crystal, symmetry, case, measured, theory, remark, result
CdPTe3, C2/m, -0.75% uniaxial strain along [100], -, PBE+D3(BJ), -, theoretical bandgap 0.3 eV
LiAsCr4O8, No. 44, -, -, PW91, doubtful, directionally averaged hole effective mass (harmonic mean) 1.981 m_e
Cd5S3SeTe, No. 44, 8 GPa, -, PBE, -, length of lattice vector a 4.190 Å; cell length b 4.190 Å; lattice parameter c 28.81 Å; density 5.679 g/cm3; average nearest-neighbor distance 2.514 Å
AlB2Sb3, P-3m1, -, -, LDA, -, atomic volume 20 Å³ per atom
SnSi9, No. 160, in the GeSi9 lattice, -, PBEsol, -, density of electronic states g(E) within roughly 0.2 eV on either side of the Fermi level 0.087 states/eV per atom
C40 VSi2, No. 181, -1.5% biaxial strain parallel to (10-10), "unstrained VSi2 (P6222): band gap 0 eV (a metal, no gap)", LDA, -, theoretical bandgap 0.0 eV
ScTaO4, No. 7, -, -, SevenNet-l3i5 (machine-learned potential), -, atomic volume 11 Å³ per atom
Mg3Ti2O7, Cmc21, "+2.4% biaxial strain in the (001) plane, other dimensions held", -, PBEsol, -, directionally averaged hole effective mass (harmonic mean) 1.128 m_e; energy difference ΔE with respect to the unstrained lattice 12.19 meV per atom; half-trace of the in-plane stress tensor (compression negative) 8.120 GPa